Task: estimate the MACE-MPA-0 (machine-learned potential) result for SnNiSe [P2_13, no. 198] (remark: without LO-TO splitting).
Answer: ω_max(Γ) 219 cm-1